{"formula": "Bi2AlS4I", "sg": "C2/m", "xc": "DFT (PBEsol)", "calculated band gap [eV]": 1.50}
{"formula": "Pb3CdSe4", "sg": "R-3m", "xc": "GW (G0W0 from r²SCAN)", "calculated smallest direct gap [eV]": 0.829}
{"formula": "ScNb2In3", "sg": "Cmmm", "xc": "r2SCAN meta-GGA", "volume [Å³ per atom]": 20.2}
{"formula": "KSbF6", "sg": "Fm-3m", "case": "+0.5% uniaxial strain along [001]", "xc": "DFT-LDA", "volume [Å³ per atom]": 21.2}
{"formula": "LaRhNiSnSb", "sg": "P4/nmm", "case": "-3% equibiaxial strain in (100)", "xc": "r2SCAN meta-GGA", "density of states within about 0.2 eV of the Fermi level [states/eV per atom]": 0.607, "energy relative to the unstrained cell [meV/atom]": 25.93, "mean in-plane stress, positive in tension [GPa]": -6.919}
{"formula": "CsKSe", "sg": "P4/nmm", "xc": "HSE06 hybrid DFT", "volume [Å³ per atom]": 40.5}
{"formula": "NbMoW5", "sg": "Cm", "case": "+3% biaxial strain in the (001) plane, other dimensions held", "xc": "r2SCAN meta-GGA", "density of states within about 0.2 eV of the Fermi level [states/eV per atom]": 0.391, "energy relative to the unstrained cell [meV/atom]": 55.07, "mean in-plane stress, positive in tension [GPa]": 17.32}
{"formula": "SrPt2SiGe", "sg": "I4mm", "xc": "DFT-LDA", "remark": "doubtful: it includes the strain energy of another functional's geometry", "formation energy [eV per atom]": -0.85}
{"formula": "Mg2Zn2S3Se", "sg": "Cmm2", "xc": "DFT (PBEsol)", "formation energy [eV per atom]": -1.05}
{"formula": "Mg2GaN", "sg": "R-3m", "xc": "r2SCAN meta-GGA", "elastic constant C13 [GPa]": 18.40, "elastic constant C33 [GPa]": 112.3, "elastic constant C44 [GPa]": 15.40, "Poisson's ratio (Hill average)": 0.272, "longitudinal speed of sound in a polycrystal [km/s]": 5.746, "transverse speed of sound in a polycrystal [km/s]": 3.217}
{"formula": "Mn2FeSi", "sg": "P4/mmm", "xc": "DFT (PBEsol)", "remark": "without LO-TO splitting", "highest zone-center phonon [cm⁻¹]": 382}
{"formula": "MgPtNiIn", "sg": "F-43m", "case": "under uniaxial strain of +1% in the [111] direction", "xc": "HSE06 hybrid DFT", "calculated band gap [eV]": 0.00}
{"formula": "HgO", "sg": "P3_221", "lab value": "HgO (Pnma): band gap 2.21 eV (300 K)", "xc": "DD-PBE0", "calculated band gap [eV]": 2.79}
{"formula": "RhAgNiAl5", "sg": "P3m1", "case": "at 6 gigapascals", "xc": "DFT (PBEsol)", "density of states within about 0.2 eV of the Fermi level [states/eV per atom]": 0.218}
{"formula": "YSc4Ir5", "sg": "P4/mmm", "case": "+2.4% biaxial strain in the (001) plane, other dimensions held", "xc": "r2SCAN meta-GGA", "remark": "doubtful: the k-mesh, or the interpolation on it, may be too coarse", "shortest distance from Y to its first shell of neighbours [Å]": 3.013, "longest distance from Y to its first shell of neighbours [Å]": 3.544}
{"formula": "Ti3PbO", "sg": "Pm-3m", "xc": "DFT (PBEsol)", "bulk modulus [GPa]": 146}